First-principles data

At the optB88-vdW//rev-vdW-DF2 level, N(CH3)2 adsorbed on the W(110) surface (remark: the same calculation in rev-vdW-DF2 missed its lab check) shows a formation energy taking CH4(g), NH3(g) and H2(g) as reference states of 0.46 eV.
According to ωB97X-D3(BJ), gaseous Hf(OEt)3⁻ (singlet, anion of: triethoxohafnium) has a Hirshfeld charge q(Hf) of 0.12 e and a Hirshfeld charge on each ethoxo ligand of -0.37 e.
At the scalar-relativistic LDA level, the isolated neutral Ga–Sb diatomic system (lowest potential curve found, separated-atom asymptote set to zero) (remark: not checked against measurements) shows an interaction energy at a separation of 2.2 Å of -1.925 eV and an interaction energy at a separation of 2.4 Å of -2.397 eV.
According to r2SCAN meta-GGA, the (101) nickel monosilicide surface (space group Pnma) (MnP-type structure, axes b < a < c, 18.8 Å slab, relaxed in the 1×1 cell, cut between atomic planes 0.71 Å apart, with Si outermost on both sides, for the Ni atom 1.95 Å below the outermost atom) has an outward displacement from the ideal bulk position of 0.01 Å, an in-plane displacement from the bulk position of 0.01 Å, a partial charge from Bader analysis of -0.60 e and a nearest Ni–Si separation of 2.232 Å.
According to r2SCAN meta-GGA, silicon at the coincidence-lattice interface between Mo(110) and bcc Ta(110) (0.63 nm² of interface per solute atom, supercell with 9:8 surface cells, rotation angle 19.5°, in-plane strains in Ta of 1.1% and 1.1%) (remark: this method missed its lab check; an idealized interface, with no sites tried inside the Ta; an atom of the conductor has entered the other material) has a solute-induced change in the work of separation per solute atom in the Rice-Wang model, solute on the Ta side after fracture (negative = embrittling) of -0.47 eV and a ΔW_sep (solute on the Ta fracture surface) of -0.12 J/m^2.
At the r2SCAN+rVV10//rev-vdW-DF2 level, the reaction NbCp(CO)4* + H* → Nb(CO)4* + CpH* on Si-terminated NbSi2(10-12) (remark: the same calculation in rev-vdW-DF2 missed its lab check; the saddle is only one stage's, and another may be higher; the barrier may be far too high, as the path may not begin at the reactant's lowest pose; DFT didn't follow the whole path) shows an activation energy Ea (reference: reactants adsorbed separately) of 2.15 eV.
According to transition-state theory on rev-vdW-DF2//r2SCAN+rVV10, the reaction O-H* + MoOCl4 → O-MoOCl3* + HCl at a full inhibitor layer of acetic acid (bound by AcOH + OH* → C2H3O2* + H2O; 3.4 per nm²) on amorphous SiO2 with 4.1 OH per nm² (1.45 nm² cell, gas at 10 Pa) (remark: not checked against measurements; an unconfirmed saddle; one patch of a glass that a learned potential made; the slab has a lower form; with estimated vibrations) has a log10 of the rate constant from the adsorbed state in s⁻¹ at 400 °C of -5.5.
At the PBE0-D3(BJ) on r2SCAN+rVV10 geometries level, the reaction Si-O + H2O → Si-OH + H-O of one molecule with one Si-O bond in porous organosilicate glass (SiCOH) with two methyl groups to three Si (modelled as Si27C18O45H54) (at one 1.62 Å bond picked as typical, with the attacked Si bonded to 3 O and 1 C, and the leaving O to 2 Si at an angle of 141° to the bond) (remark: not checked against measurements; the glass is a bond-switching model) shows a pre-reactive complex energy relative to the separated reactants (free molecule and empty glass) of -0.34 eV.